Calculated properties

Task: estimate the DD-PBE0 result for interstitial H in amorphous In-Sn-O with an In/Sn atomic ratio of 5/1 (mean over sites, Fermi level at the conduction band minimum, against ½H2) (remark: a learned potential made the glass; not checked against measurements).
Answer: energy of formation for charge state +1 -1.07 eV and formation energy of the defect with charge -1 (non-hydride configurations excluded at charge -1) 1.36 eV

Q: What does r²SCAN+rVV10//rev-vdW-DF2 give for CH3NC(CH3)NCH adsorbed on Co/Si-terminated CoSi2(110) (remark: the same calculation in rev-vdW-DF2 missed its lab check)?
A: The formation energy taking CH4(g), NH3(g) and H2(g) as reference states is 4.05 eV.